Simulation summary

[r2SCAN+D3(BJ)-ATM] AlZnIrTi in F-43m, cubic: theoretical bandgap energy = 0.43 eV
[HSE12s] Ta6NiPt3 in Amm2, +0.75% biaxial strain in the (100) plane: theoretical bandgap energy = 0.00 eV
[SG4] SnNiLuLi in F-43m, cubic: theoretical bandgap energy = 0.40 eV
[HSE06 hybrid DFT] AgCs₅O₂Te in P4/mmm, tetragonal: theoretical bandgap energy = 2.20 eV
[r2SCAN+rVV10] Pd₂CaPSi in I4mm, tetragonal: theoretical bandgap energy = 0.00 eV
[rev-vdW-DF2+SOC] Pt₂RuV in P4/mmm, tetragonal, on the lattice of VFePt2: theoretical bandgap energy = 0.00 eV
[r2SCAN meta-GGA] NiRh₂V in P4/mmm, tetragonal, on the lattice of TiRh2Ni (remark: doubtful): theoretical bandgap energy = 0.00 eV
[GLLB-SC] SnMgO₃ in P2₁/m, monoclinic, -2.4% uniaxial strain along [010], other dimensions held: theoretical bandgap energy = 5.41 eV; vs experimental value: SnMgO3 (phase not stated): optical gap = 3.38 eV (film, direct allowed, spray-deposited from 1:1 Mg:Sn solution, annealed at 500 C, Tauc plot)
[HSE06 hybrid DFT] CaH₄O₂BrCl in Cm, monoclinic: theoretical bandgap energy = 6.11 eV
[DFT-LDA] Ni₂TiZrGe₄ in P4mm, tetragonal, at 20 GPa: theoretical bandgap energy = 0.00 eV
[GW (G0W0@r2SCAN)] NaBrF₂ in P6₃/mmc, hexagonal, at 4 GPa: theoretical bandgap energy = 5.17 eV
[HSE06 hybrid DFT] Cu₃Ca₂ in Immm, orthorhombic: theoretical bandgap energy = 0.00 eV